crystal; symmetry; system; theory; remark; result
ScRhNi2B; P4/mmm; neutral O interstitial, 30-atom cell; r2SCAN meta-GGA; -; density of states N(E) averaged over approximately E_F ± 0.4 eV 0.490 states/eV per atom
ordered InP0.5As0.5; Cc; neutral phosphorus vacancy defect (site 2 of 2), 32-atom simulation cell, with respect to the elemental phases; DFT (PBEsol); -; formation enthalpy 2.39 eV
Br2HLa; P6_3/mmc; sheet, number of layers: 3; HSE06+D3; -; electron affinity 2.73 eV
Ir3Pt; P4/mmm; nickel on the platinum site, 1 in every 8 substituted; r2SCAN meta-GGA; -; density of states N(E) averaged over approximately E_F ± 0.4 eV 1.041 states/eV per atom
Co2Si3Ti2Zr; Cmcm; -; MACE-MPA-0 (machine-learned potential); -; bulk modulus 167 GPa
CoNa4O4; P-1; nitrogen on the oxygen site (site 4 of 4), 1 in every 16 substituted; HSE06 hybrid DFT; not the ground state; "calculated ε(lowest unoccupied) − ε(highest occupied) 2.387 eV; largest on-site spin moment 3.192 μB"
Ba2IrO6 (111); Fm-3m; 14.0-Å-thick slab; r2SCAN meta-GGA; -; workfunction 4.76 eV
D022 Pd3V; -; -; HSE06 hybrid DFT; -; "density of states N(E) averaged over approximately E_F ± 0.4 eV 0.404 states/eV per atom; spin polarization around the Fermi energy 13.04 %; largest on-site spin moment 1.301 μB"
Cd7Se6Te; R3m; neutral cadmium vacancy defect (site 7 of 7), 42-atom simulation cell, with respect to the elemental phases; DFT (PBEsol); -; formation enthalpy 3.24 eV
Co3Ru (11-20); P-6m2; 7.7-Å-thick slab; r2SCAN meta-GGA; -; workfunction 4.41 eV
AlNZr2; C2/m; -; HSEsol; -; cell volume per atom 16.0 Å³/atom
CoFeGaRh (110); F-43m; 8.2-Å-thick slab; SevenNet-0 (machine-learned potential); -; E_surf 1.71 J m⁻²
PdS2V; P-6m2; -; DFT-LDA; -; "density of states N(E) averaged over approximately E_F ± 0.2 eV 0.639 states/eV per atom; average v_F 2.847 10⁵ m/s"
Ba4Br5Sb (010); C2/m; 9.8-Å-thick slab; HSE06 hybrid DFT; -; ionization energy 4.29 eV
Pd8InAl2; P-1; neutral Pd vacancy (next to 3 Al, 1 In and 9 Pd), 33-atom cell; DFT (PBEsol); -; density of states N(E) averaged over approximately E_F ± 0.4 eV 0.412 states/eV per atom
BaGa4O7; P63/m; -; DFT (PBEsol); -; electron band mass 0.30 mₑ